DFT results

tetragonal V4Pt5Au(101) (space group #123), thickness t = 10.7 Å
functional: r²SCAN
remark: doubtful
DOS within ~0.2 eV of E_F: 0.743 states/eV per atom
spin polarization near E_F: 9.85 %
maximum spin magnetic moment on a single atom: 1.960 μB

SnTe3 (space group P4/mmm), (110) surface, 15.7 Å film
functional: r²SCAN
remark: doubtful
DOS within ~0.2 eV of E_F: 0.346 states/eV per atom

Ba3O2 (space group I41md), (110) surface, 8.2 Å film
functional: TM
DOS within ~0.2 eV of E_F: 0.597 states/eV per atom

CoAgAl2 (space group I-4m2)
functional: vdW-DF-cx
DOS within ~0.2 eV of E_F: 0.397 states/eV per atom
average Fermi velocity: 4.863 10⁵ m/s

Zr3O, (11-20) film, about 11 Å thick, with Sn for the outermost Zr
functional: MVS
DOS within ~0.2 eV of E_F: 0.511 states/eV per atom

BaPtZnIn (space group R3m), (11-20) surface, 9.0 Å film
functional: vdW-DF3-opt2
remark: doubtful
DOS within ~0.2 eV of E_F: 0.615 states/eV per atom

hexagonal BaIrO3 (barium iridium trioxide) (space group #186), (10-10) facet, thickness t = 9.9 Å
functional: GGA-PBEsol
DOS within ~0.2 eV of E_F: 0.445 states/eV per atom

tetragonal PdNi2Zn3(110) (space group #123), thickness t = 3.9 Å
functional: GAM
remark: doubtful
DOS within ~0.2 eV of E_F: 0.482 states/eV per atom

hexagonal Nb2CuZn3(10-10) (space group #194), thickness t = 13.0 Å
functional: GGA-PBEsol
DOS within ~0.2 eV of E_F: 0.705 states/eV per atom

hexagonal LaRhP(11-20) (space group #194), thickness t = 8.2 Å
functional: r²SCAN
DOS within ~0.2 eV of E_F: 0.866 states/eV per atom

Ag2Al (space group C2/c), (110) surface, 8.2 Å film
functional: HSE
remark: doubtful: a label or description may not fit the structure that was computed
DOS within ~0.2 eV of E_F: 0.208 states/eV per atom

trigonal BaLaAu2Sn2(11-20) (space group #164), thickness t = 4.8 Å
functional: HSE
DOS within ~0.2 eV of E_F: 0.701 states/eV per atom

rhombohedral Ca4Au2Ge(10-11) (space group #166), thickness t = 4.3 Å
functional: r²SCAN
DOS within ~0.2 eV of E_F: 0.936 states/eV per atom

tetragonal LaRhNiP2(100) (space group #129), thickness t = 6.1 Å
functional: GGA-PBEsol
DOS within ~0.2 eV of E_F: 0.603 states/eV per atom

La2Pd6Sn (space group P-3m1), (10-11) surface, 3.9 Å film
functional: r²SCAN+D3(BJ)-ATM
DOS within ~0.2 eV of E_F: 0.397 states/eV per atom

LaPdSb2 (space group P4/nmm), (100) surface, 6.7 Å film
functional: HSE
DOS within ~0.2 eV of E_F: 0.578 states/eV per atom

orthorhombic Pd4Au5(001) (space group #71), thickness t = 11.9 Å
functional: HSE
DOS within ~0.2 eV of E_F: 0.343 states/eV per atom

cubic CaPtGe(001) (space group #198), thickness t = 6.4 Å
functional: r²SCAN
DOS within ~0.2 eV of E_F: 0.452 states/eV per atom

trigonal IrCu2(0001) (space group #164), thickness t = 12.6 Å
functional: GGA-PBEsol
DOS within ~0.2 eV of E_F: 0.728 states/eV per atom

hexagonal MgYAu2 (space group #194)
functional: HSE
DOS within ~0.2 eV of E_F: 0.543 states/eV per atom

Mg5Pt6In (space group Immm), (001) surface, 18.8 Å film
functional: optPBE-vdW
DOS within ~0.2 eV of E_F: 0.334 states/eV per atom

CdSn3Te4 (space group P4/mmm)
functional: r²SCAN+SOC
remark: doubtful: the k-mesh, or the interpolation on it, may be too coarse
DOS within ~0.2 eV of E_F: 0.143 states/eV per atom

CoAg3Cu2 (space group C2/m), (100) surface, 8.2 Å film
functional: GGA-PBEsol
DOS within ~0.2 eV of E_F: 0.830 states/eV per atom
spin polarization near E_F: -58.32 %
maximum spin magnetic moment on a single atom: 1.457 μB

PdAu4Ag3, film with its surfaces parallel to the (100) planes, ~10 Å thick ({110} of the parent tetragonal lattice), outermost Ag replaced by Cd
functional: HSE
remark: doubtful
DOS within ~0.2 eV of E_F: 0.225 states/eV per atom